crystal & symmetry & case & method & remark & result \\
\hline
AgAsS$_{2}$ & R$\bar{3}$, #148 & - & a photodiode's simulation (drift-diffusion, with HSE06's gap and AMSET on r2SCAN's bands) & for evenly absorbed light, since the calculation absorbs none & photodiode f$_{3dB}$ 2.98 GHz; photocurrent density at saturation 1072.7 A/cm² \\
Ca$_{3}$GeN & Pm$\bar{3}$m, #221 & wavelength: 633, thickness: 10 & DFT (PBEsol) & - & minimum ħω_p over polarizations 2.86 eV; ratio of the two largest principal plasma energies (smaller/larger) 1; optical reflectivity at a wavelength of 633 nm 10 %; −Re(ε)/Im(ε) at a wavelength of 633 nm 0.00; lightness L* 53; red–green coordinate a* -10 \\
Ho$_{2}$NiSi & Amm2, #38 & spin-orbit: if heavy & isotropic Eliashberg theory in r2SCAN & - & isotropic Migdal–Eliashberg critical temperature 0.1 K \\
CaLaFeMoO$_{6}$ & P2$_{1}$, #4 & - & r2SCAN+U, with HSE06's ε∞ & - & low-frequency dielectric constant 29 \\
Sn$_{2}$Ge$_{2}$O$_{7}$ & P$\bar{1}$, #2 & - & r2SCAN+rVV10 & - & cell volume per atom 13 Å3/atom \\
α-Gd$_{2}$Si$_{2}$O$_{7}$ & - & - & r2SCAN meta-GGA & - & bulk modulus B 136 GPa \\
La$_{2}$W$_{3}$O$_{12}$ & C2/c, #15 & - & HSE06 hybrid DFT & - & κ$_{ph}$(300 K) along a from HSE06 Boltzmann transport calculations 2.08 W/(m·K); lattice contribution to the thermal conductivity along b at room temperature (Boltzmann transport, HSE06 hybrid functional) 1.70 W/(m·K); c-axis lattice thermal conductivity at room temperature from the Boltzmann transport equation with HSE06 1.72 W/(m·K); HSE06 BTE mean free path Λ$_{50}$ at 50% thermal conductivity accumulation at room temperature 17.9 nm; isotropic average of κ$_{l}$ at room temperature in the absence of isotopic disorder (HSE06 Boltzmann transport calculation) 1.83 W/(m·K); four-phonon scattering fraction for heat-carrying phonons at room temperature (BTE, HSE06) 10.5 % \\
MgPd$_{2}$ & Pnma, #62 & - & r2SCAN+rVV10 & - & D$_{calc}$ 8.70 g/cc; energy above the convex hull of competing phases -11 meV atom⁻¹; E$_{coh}$ 4.14 eV per atom; density of states at the Fermi level 0.20 per eV per atom \\